Simulation summary

[HSE06+SOC] MgZnO2 [R-3m], holes in the valence band: peak thermoelectric power factor per relaxation time at 300 K = 38 ×10¹⁰ W/(m K² s), peak thermoelectric power factor per relaxation time at 600 K = 110 ×10¹⁰ W/(m K² s), peak thermoelectric power factor per relaxation time at 900 K = 150 ×10¹⁰ W/(m K² s)
[DFT (r2SCAN)] Sc3IrO6 [R-3], absolute temperature 300 K: lattice contribution to the thermal conductivity along a within one grain of size 100 nm = 6.9 W m-1 K-1, intragrain lattice thermal conductivity along b for a grain size of 100 nm = 6.9 W m-1 K-1, intragrain lattice thermal conductivity along c for a grain size of 100 nm = 6.2 W m-1 K-1